DFT results

We ran PET-OMat-S (machine-learned potential) on K2Li2SeTe (P4mm) (-2.4% uniaxial strain along [110]) and found that its E_strained − E_unstrained is 1.989 meV per atom and its longitudinal stress in uniaxial tension (+) or compression (−) is -0.966 GPa.

When AgAlS2 (P3m1) (-2.4% biaxial strain in the (11-20) plane, other dimensions held) is calculated with r2SCAN, the E_strained − E_unstrained is 15.28 meV per atom and the avg. in-plane stress (+ = tension) is -5.857 GPa.